Calculated properties

Task: estimate the PBE result for PdCo (space group P6̄m2).
Answer: density of states within about 0.2 eV of the Fermi energy 1.071 states/eV per atom, ⟨vF⟩ 3.222 10⁵ m/s, spin polarization ratio near the Fermi energy -74.91 % and largest local magnetic moment (spin contribution) 1.920 Bohr magnetons
Measurements on PdCo (phase not stated) find an ordered moment of 2 μB (for Co, neutron diffraction).

Q: What does PBE give for Y2NiMnO6 (space group P-6m2)?
A: The density is 5.163 g/cm3, the mean NN distance is 1.974 Å, the unit-cell parameter a is 3.560 Å, the lattice constant c is 11.35 Å and the ⟨dNN⟩ (Ni site, 5-fold coordination) is 1.973 Å.

Task: estimate the PET-MAD-S 1.6 (machine-learned potential) result for soda niter (NaNO₃) (ε_biax = -3% in the (0001) plane).
Answer: frequency of the lowest Γ-point optical mode (negative values denote imaginary frequencies) 81.32 cm-1

Q: What does PBEsol give for GeHf₃C₃Sn (space group P3m1) (6 GPa)?
A: The density is 9.435 g/cm3, the mean NN distance is 2.225 Å and the average Hf-site bond length (first coordination sphere) is 2.195 Å.

Q: What does PBE give for ordered InTe₀.₇₅S₀.₂₅ (space group Cmmm) (ε_biax = +1.6% in the (001) plane)?
A: The longest In bond length in the first coordination shell is 3.684 Å and the lattice strain perpendicular to the (001) planes is -1.000 %.

Q: What does SevenNet-l3i5 (machine-learned potential) give for BiRuTi2O6 (space group R3)?
A: The G_Hill is 36.55 GPa, the E_VRH is 101.5 GPa, the elastic stiffness coefficient c11 is 209.2 GPa, the elastic stiffness coefficient c12 is 146.3 GPa, the elastic stiffness coefficient c13 is 123.0 GPa and the elastic stiffness coefficient c33 is 172.6 GPa.

Task: estimate the vdW-DF-cx result for YLaC₂I₂ (space group Cm) (ε_biax = +1.2% in the (001) plane).
Answer: V/N 26 Å3/atom

Q: What does PET-OMat-S (machine-learned potential) give for NbTa₂C₃ (space group I4/mmm)?
A: The frequency of the lowest Γ-point optical mode (negative values denote imaginary frequencies) is 127.4 cm-1.